First-principles data

AlB2GaO7Sr [R3]
functional: r2SCAN0
calculated smallest valence-to-conduction band gap at the same k-point: 7.253 eV

Cs2F5NbO [I4mm]
functional: DD-RSH-CAM+SOC
calculated smallest valence-to-conduction band gap at the same k-point: 9.844 eV